Calculated properties

Crystal; Symmetry; Case; Functional; Result
Si-I; -; B–Mn defect pair (B(Si)–Mn(i)), charge 0, spin 2, about Cs symmetry, nucleus: B with 4 Si at 2.08 to 2.15 Å and 1 Mn at 2.25 Å, part of the defect, 2.25 Å from the atom with the most spin; r2SCAN on HSE06 geometries; "e²qQ/h for ¹¹B -0.55 MHz; spin-up minus spin-down electron count in the atom's Voronoi cell 0.064 electrons"
zinc-blende BN; -; native B interstitial (B(i)), charge 0, spin 1/2, about C2v symmetry, nucleus: B with 4 N at 1.52 to 1.57 Å, 4.51 Å from the atom with the most spin, mean of 4 alike; HSE06; "e²qQ/h for ¹¹B 0.23 MHz; asymmetry parameter η 0.66; spin-up minus spin-down electron count in the atom's Voronoi cell 0.005 electrons; net s-electron spin within the atom's projector augmented-wave sphere 0.001 electrons; p-projected spin magnetization within the atom's PAW sphere 0.003 electrons"
4H-SiC; P63mc; B on Si's site next to interstitial C, 4H polytype, charge 0, spin 1/2, on the hexagonal site of Si, about Cs symmetry, nucleus: B with 3 C at 1.46 to 1.58 Å, part of the defect, 1.46 Å from the atom with the most spin; HSE06; "e²qQ/h for ¹¹B 5.33 MHz; asymmetry parameter η 0.23; spin-up minus spin-down electron count in the atom's Voronoi cell -0.005 electrons; net s-electron spin within the atom's projector augmented-wave sphere -0.005 electrons; p-projected spin magnetization within the atom's PAW sphere -0.012 electrons"